Crystal; Symmetry; Case; Method; Remark; Result
N diffusion along the coincidence interface of Rh(111) with N-terminated WC-type TaN(0001); -; matched at 16:13 surface cells, rotated by 13.9°, TaN strained by 1.5% and 1.5%; PBEsol; "the same calculation in r2SCAN missed its lab check; an idealized interface"; "migration barrier of the interstitial N (along [-101]) 1.12 eV; migration barrier of the interstitial N (along [1-21]) 1.12 eV"
adsorbed AlH(CH3) on Al3Sc(111) (mixed Al/Sc termination, Cl precoverage 8.6 nm⁻²); -; 1.16 nm² cell; optB88-vdW//rev-vdW-DF2; "the same calculation in rev-vdW-DF2 missed its lab check on clean surfaces; an adsorbed state may be short-lived"; formation energy (against Al(s) and CH4(g)) -0.28 eV
amorphous Ga-Zn mixed oxide with a molar Ga-to-Zn ratio of 2:1; -; "Ga atom (bonded to 4 O; 3.99 Å from the defect) at interstitial H (charge -1; as H on metal; nearest metals Ga at 1.6 Å, Ga at 2.5 Å, Ga at 2.9 Å, Ga at 3.0 Å and Ga at 3.2 Å)"; r2SCAN; "not checked against measurements; a learned potential made the glass; usually not the lowest form at this charge; without the cell's charged background, about 0.2 eV higher per unit of positive charge; with the core hole its sign may differ"; "initial-state Ga 1s binding-energy shift (relative to its element's mean in the defect-free film) 0.07 eV; initial-state Ga 1s binding-energy shift (relative to the same atom without the defect) -0.01 eV"
bulk solid phase of MnCl2; R-3m; etch reaction MnCl2(s) + 2 PF3(g) → MnCl2(PF3)2(g); RPBE//r2SCAN+rVV10; only r2SCAN+rVV10 has a lab check's verdict; overall reaction energy per atom removed 0.77 eV
monoclinic Ga2O3; -; In_Ga-Mg_Ga associate, charge +1, spin 1, on the Ga site with 6 O at a mean 2.00 Å and the Ga site with 6 O at a mean 2.00 Å, about C1 symmetry, nucleus: Ga with 6 O at 1.93 to 2.10 Å, 4.93 Å from the atom with the most spin; PBEsol on HSE06 geometries; the isotropic part lacks core polarization; "isotropic ⁶⁹Ga hyperfine coupling a -21.5 MHz; axial ⁶⁹Ga hyperfine coupling b (A∥ = a + 2b) 0.20 MHz"
bare Ru(0001) surface; -; ordered monolayer of the thiol C6H5F9S (R-SH → RS* + ½ H2, R = 1H,1H,2H,2H-perfluorohexyl); BEEF-vdW on rev-vdW-DF2 geometries; "not checked against measurements; a small difference, which magnifies errors"; "reaction energy per added molecule (on going from 2.27 to 2.65 per nm², negative if favourable) -2.9 eV; reaction energy per added molecule (on going from 2.65 to 3.17 per nm², negative if favourable) -2.1 eV"
Ge(100)-(2×1), with one H on each dimer atom, after adsorbing 3.1 O per nm²; -; reaction 1/2 O2(g) → O(surface), 1.28 nm² cell; HSE06//r2SCAN+rVV10; "r2SCAN+rVV10 missed its lab check on metals; a rebuilt layer, which a real surface needn't reach"; "mean reaction energy (from zero up to this coverage) -2.57 eV; mean reaction energy (from 1.6 per nm² up to this coverage) -2.65 eV"
tetragonal rutile SnO2; -; La_Sn, charge -1, no free-carrier scattering, 1e20 defects/cm³, averaged over directions; PBEsol (partly with r2SCAN force constants) + T-matrix and Boltzmann transport; "the same calculation in r2SCAN missed its lab check on dopants that give free carriers; the defect's scattering is probably a little low"; "lattice thermal conductivity at 200 K 36.1 W/(m K); lattice thermal conductivity at 400 K 19.9 W/(m K); lattice thermal conductivity at 600 K 13.7 W/(m K)"
elementary step CpH* → (Cp)* + H* on the Al termination of NiAl(100); -; -; r2SCAN+rVV10//rev-vdW-DF2; not checked against measurements; reaction energy (each species adsorbed separately) -0.19 eV
gaseous Rh(SiH3)(CO); -; name: carbonyl(silyl)rhodium; G0W0@ωB97X-D3(BJ)//ωB97X-D3(BJ); not checked against measurements; "binding energy of occupied level 1 (counted from the highest, with levels of like energy grouped) 8.0 eV; binding energy of occupied level 2 (counted from the highest, with levels of like energy grouped) 8.7 eV; binding energy of occupied level 3 (counted from the highest, with levels of like energy grouped) 9.3 eV; binding energy of occupied level 4 (counted from the highest, with levels of like energy grouped) 9.6 eV; binding energy of occupied level 5 (counted from the highest, with levels of like energy grouped) 10.5 eV; binding energy of occupied level 6 (counted from the highest, with levels of like energy grouped) 12.3 eV"
zincite (ZnO); -; Li_Zn-N_O associate, charge -1, spin 1/2, about C3v symmetry, nucleus: Zn with 1 N at 1.93 Å and 3 O at 1.98 to 2.02 Å, 1.93 Å from the atom with the most spin, mean of 3 alike; DD-PBE0 on HSE06 geometries; the isotropic part lacks core polarization; "isotropic ⁶⁷Zn hyperfine coupling a -25.3 MHz; axial ⁶⁷Zn hyperfine coupling b (A∥ = a + 2b) -2.36 MHz"
C2 Si1 Ti3; P63/mmc; Nb_Si; RPBE on r2SCAN geometries; not checked against measurements; solution energy (against bulk Nb and bulk Si) 1.56 eV